First-principles data

Hf3CoGe3 (C2/m), (20-1) surface by BEEF-vdW, on RPBE's structures → BEEF-vdW-computed energy of adsorption for CO -1.58 eV
monoclinic Zr4BN2(31-1) (C2/m, No. 12), slab: large by BEEF-vdW, on RPBE's structures → BEEF-vdW-computed energy of adsorption for CO -3.11 eV
tetragonal tantalum ruthenium boride Ta3Ru5B2(001) (P4/mbm, No. 127), slab: large by BEEF-vdW, on RPBE's structures → BEEF-vdW-computed energy of adsorption for CO -3.24 eV
CaNbO3 (Pnma), (001) surface by BEEF-vdW, on RPBE's structures → BEEF-vdW-computed energy of adsorption for CO -1.32 eV
tetragonal tantalum molybdenum nitride TaMoN(001) (P4/nmm, No. 129) by BEEF-vdW, on RPBE's structures → BEEF-vdW-computed energy of adsorption for CO -0.86 eV
monoclinic platinum germanide Pt5Ge2(100) (C2/c, No. 15) by BEEF-vdW, on RPBE's structures → BEEF-vdW-computed energy of adsorption for CO -1.00 eV
orthorhombic magnesium rhodium phosphide Mg2Rh3P3(001) (Immm, No. 71) by BEEF-vdW, on RPBE's structures → BEEF-vdW-computed energy of adsorption for CO -0.76 eV
tetragonal molybdenum monoboride(112) (I4_1/amd, No. 141) by BEEF-vdW, on RPBE's structures → BEEF-vdW-computed energy of adsorption for CO -1.27 eV
orthorhombic tantalum gallium carbide Ta3GaC(130) (Cmcm, No. 63) by BEEF-vdW, on RPBE's structures → BEEF-vdW-computed energy of adsorption for CO -1.95 eV
Ta7Ru6B8 (P6/m), (12-31) surface by BEEF-vdW, on RPBE's structures → BEEF-vdW-computed energy of adsorption for CO -1.99 eV
monoclinic hafnium iron germanide Hf3FeGe3(001) (C2/m, No. 12) by BEEF-vdW, on RPBE's structures → BEEF-vdW-computed energy of adsorption for CO -1.59 eV
orthorhombic hafnium zirconium nitride HfZr5N3(010) (Cmmm, No. 65) by BEEF-vdW, on RPBE's structures → BEEF-vdW-computed energy of adsorption for CO -2.27 eV
HoRh6GeSi3 (P-6m2), (10-11) surface by BEEF-vdW, on RPBE's structures → BEEF-vdW-computed energy of adsorption for CO -1.71 eV
C54 titanium digermanide(131) by BEEF-vdW, on RPBE's structures → BEEF-vdW-computed energy of adsorption for CO -1.29 eV
orthorhombic lanthanum platinum germanide LaPt5Ge2(110) (Immm, No. 71) by BEEF-vdW, on RPBE's structures → BEEF-vdW-computed energy of adsorption for CO -1.15 eV
monoclinic magnesium titanium nitride MgTi5N6(10-1) (C2/m, No. 12), slab: large by BEEF-vdW, on RPBE's structures → BEEF-vdW-computed energy of adsorption for CO -0.52 eV